- trigonal Mo₃Se₂Te₄ (space group P3m1, trigonal): M05-2X calculated smallest valence-to-conduction band gap at the same k-point 2.471 eV
- orthorhombic SnSi₃O₈ (space group Pmmm, orthorhombic): DD-r2SCANH calculated smallest valence-to-conduction band gap at the same k-point 6.893 eV
- trigonal Cd₃Zn₃SeTe₅ (space group P3m1, trigonal), at p = 0.5 GPa: HSE06 calculated smallest valence-to-conduction band gap at the same k-point 1.192 eV
- monoclinic Ag₄Zr₂Se₃S₃ (space group Cm, monoclinic): PBEsol0+SOC calculated smallest valence-to-conduction band gap at the same k-point 2.182 eV
- tetragonal Ga₄NP₂As (space group P4̄m2, tetragonal): r²SCAN calculated smallest valence-to-conduction band gap at the same k-point 0.642 eV
- triclinic H₂ScBr₅ (space group P1, triclinic): rev-vdW-DF2 calculated smallest valence-to-conduction band gap at the same k-point 2.809 eV
- cubic CdHfF₆ (space group Fm3̄m, cubic): r2SCAN+D3(BJ) calculated smallest valence-to-conduction band gap at the same k-point 7.058 eV
- monoclinic WAlO₄ (space group C2/m, monoclinic): DD-r2SCANH calculated smallest valence-to-conduction band gap at the same k-point 2.905 eV
- tetragonal Mg₂STe (space group I4̄2d, tetragonal): TPSS calculated smallest valence-to-conduction band gap at the same k-point 2.639 eV
- orthorhombic CaZrF₆ (calcium hexafluorozirconate) (space group Cmme, orthorhombic): DD-RSH-CAM calculated smallest valence-to-conduction band gap at the same k-point 12.57 eV
- MgMoN2 (space group P63/mmc), +1.5% biaxial strain in the (10-10) plane: WC calculated smallest valence-to-conduction band gap at the same k-point 1.556 eV
- Hg2Be2SSe3 (space group P3m1): B3LYP calculated smallest valence-to-conduction band gap at the same k-point 1.273 eV
- MgCdPbZnSe4 (space group I-4): HSE06 calculated smallest valence-to-conduction band gap at the same k-point 2.827 eV
- hexagonal BaCaOSe (space group P6₃mc, hexagonal): HSE06 calculated smallest valence-to-conduction band gap at the same k-point 3.923 eV, hole eff. mass (directional harmonic avg.) 1.308 m₀, Voigt–Reuss–Hill shear modulus 18.91 GPa, Young's modulus E in the Hill approximation 49.84 GPa, elastic stiffness constant C11 67.87 GPa, elastic stiffness constant C12 34.02 GPa
- GaAl2P3 (space group Imm2), +3% biaxial strain in the (001) plane: RS-DDH calculated smallest valence-to-conduction band gap at the same k-point 2.595 eV
- cubic SiN₂ (space group Pa3̄, cubic): DD-r2SCANH calculated smallest valence-to-conduction band gap at the same k-point 7.928 eV